Calculated properties

## an S vacancy with added NH near the interface of amorphous Al2O3 on monolayer MoS2, 1.5 Å into the monolayer MoS2 from interface 1
HSE06+D3(BJ) results
remark: one site in one model; the passivant doesn't stay bonded at the defect; not checked against measurements
binding energy (positive if bound) relative to a free NH radical (charge +1 before and after): 6.67 eV
binding energy (positive if bound) relative to a free NH radical (Fermi level at the VBM of monolayer MoS2): 6.82 eV

## O vacancy with extra NH, near the a-SiO2/a-InGaZnO4 interface, d_int = 3.3 Å (in a-InGaZnO4, from interface #1)
hybrid DFT (HSE06) results
remark: one site in one model; includes a wider rearrangement of the stack; a lower structure may be missing; the passivant doesn't stay bonded at the defect; an unsure charge correction; its depth differs with its charge; not checked against measurements
binding energy (positive if bound) relative to a free NH radical (Fermi level at the VBM of amorphous InGaZnO4): 7.73 eV
binding energy (positive if bound) relative to a free NH radical (Fermi level at mid-gap of amorphous InGaZnO4): 2.48 eV

## O vacancy with extra NH, near the a-HfO2/a-SiO2 interface, d_int = 5.5 Å (in a-SiO2, from interface #1)
DFT (r2SCAN) results
remark: one site in one model; not checked against measurements
binding energy (positive if bound) relative to a free NH radical (charge +1 before and after): 4.80 eV
binding energy (positive if bound) relative to a free NH radical (charge 0 before and after): 4.78 eV
binding energy (positive if bound) relative to a free NH radical (Fermi level at the VBM of amorphous HfO2): 3.66 eV
binding energy (positive if bound) relative to a free NH radical (Fermi level at mid-gap of amorphous HfO2): 4.78 eV
binding energy (positive if bound) relative to a free NH radical (Fermi level at the CBM of amorphous HfO2): 4.78 eV

## regular Si-Si bond with added NH near the interface of SiO2 on relaxed Si0.25Ge0.75(001), 0.7 Å from interface 2 on the Si0.25Ge0.75 side
HISS results
remark: one site in one model; a lower structure may be missing; not checked against measurements
binding energy (positive if bound) relative to a free NH radical (charge 0 before and after): 4.81 eV
binding energy (positive if bound) relative to a free NH radical (Fermi level at the VBM of Si0.25Ge0.75): 4.81 eV
binding energy (positive if bound) relative to a free NH radical (Fermi level at mid-gap of Si0.25Ge0.75): 4.81 eV
binding energy (positive if bound) relative to a free NH radical (Fermi level at the CBM of Si0.25Ge0.75): 4.81 eV